MACE-MPA-0 (machine-learned potential) predicts that LaGaO (P4/nmm) (remark: without LO-TO splitting) has a highest optical phonon frequency at Γ of 429 cm-1. PET-OMAD-S (machine-learned potential) gives Au6InTi (C2/m, monoclinic) (remark: without LO-TO splitting) a highest optical phonon frequency at Γ of 199 cm-1. DFT-PBEsol predicts that As2Ca2O10U (C2/m, monoclinic) (remark: without LO-TO splitting) has a highest optical phonon frequency at Γ of 902 cm-1. MACE-MPA-0 (machine-learned potential) gives Ga2Ni2Pb (P63/mmc, hexagonal) (remark: without LO-TO splitting) a highest optical phonon frequency at Γ of 185 cm-1. DFT-PBEsol predicts that Bi3H4MnNS6 (R3, rhombohedral) (remark: without LO-TO splitting) has a highest optical phonon frequency at Γ of 3194 cm-1. MACE-MPA-0 (machine-learned potential) predicts that Sn3Cd3Se5Te (P3m1) (remark: without LO-TO splitting) has a highest optical phonon frequency at Γ of 146 cm-1. MACE-MPA-0 (machine-learned potential) predicts that Co2NiPt3 (P3m1) (remark: without LO-TO splitting) has a highest optical phonon frequency at Γ of 253 cm-1. MACE-MPA-0 (machine-learned potential) predicts that HfNbSe6Sr2 (P4/mmm, tetragonal) (remark: without LO-TO splitting) has a highest optical phonon frequency at Γ of 237 cm-1.